Calculated properties

HSE06 run on near-interface trivalent silicon (two Si back bonds, one O back bond), HfSiO4 on Si(001), 0.7 Å into the Si from interface 1, the upper (001) face of Si against HfSiO4, total charge 0, reaction: Si-H + HF → Si-F + H2 (remark: one path at one site in one model; not checked against measurements) finished: forward barrier height = 0.62 eV, reverse reaction barrier = 1.60 eV, energy difference between final and initial states, E_f − E_i = -0.99 eV